{"formula": "LiMgVO4", "sg": "Cmcm", "xc": "r²SCAN", "density [g/cc]": 3.24, "E_hull (compound itself excluded from the hull) [meV per atom]": -5, "E_coh [eV/atom]": 5.50}
{"formula": "CuCoO3", "sg": "P1", "xc": "r2SCAN+U", "volume per atom [Å3/atom]": 9.0}
{"formula": "CaMg2F6", "sg": "P-31m", "xc": "HSE", "E_form [eV/atom]": -3.81}
{"formula": "Cs2Li2Zn3Se5", "sg": "Cm", "xc": "r²SCAN", "total magnetic moment per atom [Bohr magnetons per atom]": 0.00}
{"formula": "ZnNiCo3O8", "sg": "R3m", "xc": "r2SCAN+U", "calculated Eg (direct) [eV]": 1.09}
{"formula": "NaNi2O4", "sg": "C2/m", "xc": "r²SCAN", "volume per atom [Å3/atom]": 10.8}
{"formula": "Cs4BiSbCl12", "sg": "R-3m", "xc": "HSE", "calculated Eg (direct) [eV]": 1.13}
{"formula": "VO", "sg": "R3m", "xc": "r2SCAN+U", "calculated Eg (direct) [eV]": 1.79}